Computed values

[ωB97M-V//r²SCAN+rVV10] (110) MgF2, ligand transfer F* + SiCl2(CH3)2 → Cl* + SiFCl(CH3)2, which hands Cl to a top Mg atom (originally bonded to 5 F), 1.58 nm^2 surface supercell (remark: not checked against measurements): energy of the most strongly bound state found (relative to the separated reactants) = -1.50 eV
[r²SCAN-D4//ωB97X-D3(BJ)] gas-phase dissociative electron attachment e⁻ + MgPh2 → MgPh⁻ + Ph (remark: not checked against measurements): thermochemical threshold energy at 0 K = 1.73 eV